DFT results

ordered Mg₀.₇₅Zn₀.₂₅Te (space group P4̄3m, #215)
functional: HSE06 hybrid DFT
calculated bandgap: 2.82 eV

Si₅Sr₄Zn₃ (space group P6₃/mmc, #194)
functional: r2SCAN meta-GGA
incompressibility: 59 GPa

As₃GeHf₂ (space group P4̄m2, #115)
functional: r2SCAN meta-GGA
incompressibility: 121 GPa

As₂BiTe₃ (space group P3̄m1, #164)
functional: r²SCAN+rVV10
width of the hyperbolic energy window: 0.00 eV
C*: 1
L* colour parameter: 91
color coordinate a*: -1
CIE b*: 0.0
solar-weighted absorptance of a planar surface: 28 %